First-principles data

Calculations on Mg₅SiAs₂ (space group R3̄m) (wavelength: 850, thickness: 600, diameter: 5, bias: 1.2, gap: HSE06, bands: hse06) with HSE06, with r²SCAN's spin-orbit correction yield a computed band gap in the photodiode of 1.05 eV. With r2SCAN, we obtain for MgAl₂SiP₄ (space group Pc) a magnetic moment of 0.00 μB per atom. Calculations on Al7Sn2GeSiSb7 (space group P3m1) with r²SCAN+rVV10 yield a volume of 28.9 Å³ per atom. With an optimally tuned hybrid (PBE-based, with a spin-orbit correction), we obtain for FrH (space group Fm3̄m) a computed excess of the least direct gap over the band gap, by the optimally tuned hybrid of 0.00 eV. With r2SCAN, we obtain for Cs₂TlCuVTe₄ (space group P2₁2₁2₁) a formation energy of -0.73 eV per atom. With r2SCAN, we obtain for LaSb₂O (space group Pmn2₁) a density of 6.32 g/cm³, an energy above competing phases of 121 meV/atom, a cohesive energy of 4.70 eV/atom and a states at Fermi level of 0.31 per eV per atom. With Boltzmann equation in PET-OMat, on a structure that the potential relaxed and DFT didn't, we obtain for K3Ni5O10 (space group Cm) (temperature: 300) (remark: without scattering by spins) a lattice thermal conductivity along b at 300 K by the Boltzmann equation in a learned potential of 3.53 W/(m K) and a lattice thermal conductivity along c at 300 K by the Boltzmann equation in a learned potential of 0.88 W/(m K). Calculations on TiVO₄ (space group Aem2) with r2SCAN yield a density of 3.92 g/cm³, an energy above competing phases of 96 meV/atom and a cohesive energy of 6.32 eV/atom.